| compound | case | theory | remark | BE(Cl 2p3/2) relative to E_vac of the surface prior to adsorption (single-line experimental calibration) [eV] |
|---|---|---|---|---|
| bare (-111) surface of monoclinic HfO2 | Cl atom (in Cl2P; bonded to P, and to Hf of the surface; one of 2 alike) of reacted PCl3 (split into Cl2P (on Hf and O) and Cl (on Hf)), coverage 0.76 × 10¹⁴ cm⁻² | HSE06 ΔSCF on r2SCAN+rVV10 geometries | its lab check passed, but had no case like this; other products may be lower | 204.95 |